First-principles data

At the MACE-MPA-0 (machine-learned potential) level, V_O^{0} (site 1 of 6) in HfZr3O8 (Pmm2) (relative to the pure elements, supercell of 24 atoms) shows a formation energy E_f of 5.73 eV.